cubic nickel disilicide in Fm-3m, No. 225, Mo impurity, rich limits from the elemental reference phases or the onset of spontaneous vacancy formation, neglecting secondary compound phases by RPBE on r2SCAN geometries (remark: the same calculation in r2SCAN missed its lab check; this route is in doubt) -> activation energy for Ni-vacancy-mediated diffusion at equilibrium under Ni-rich conditions, referenced to the most stable site 6.23 eV, Q (V_Ni mechanism, equilibrium, Si-rich, from the most stable site) 4.35 eV
Ni2Al3 in P-3m1, dissolved W, rich limits set by the pure elements or spontaneous vacancies, ignoring other compounds by DFT (r2SCAN) (remark: this method missed its lab check; this route is in doubt) -> activation energy for Ni-vacancy-mediated diffusion at equilibrium under Ni-rich conditions, referenced to the most stable site 6.17 eV, Q (V_Ni mechanism, equilibrium, Al-rich, from the most stable site) 2.16 eV